{"formula": "α-aluminum(III) oxide", "case": "nickel interstitial defect (Ni_i), orientation-averaged, defect charge +2, spin moment 2 μ_B, concentration 1·10²⁰ cm⁻³, neglecting scattering by free electrons and holes", "xc": "r2SCAN + T-matrix and Boltzmann transport", "remark": "this method missed its lab check on dopants that give free carriers; the defect's scattering is probably a little low; leaves out scattering by the defect's spin or reorientation", "κ_lat at 300 K with boundary scattering (L = 20 nm) [W/m·K]": 10.6, "κ_lat at 300 K with boundary scattering (L = 100 nm) [W/m·K]": 16.9, "κ_lat at 300 K with boundary scattering (L = 1000 nm) [W/m·K]": 25.2}